Simulation summary

crystal & space group & functional & average volume per atom [Å^3/atom] \\
\hline
GdCu$_{3}$Al$_{2}$ & No. 65 & r²SCAN & 15.8 \\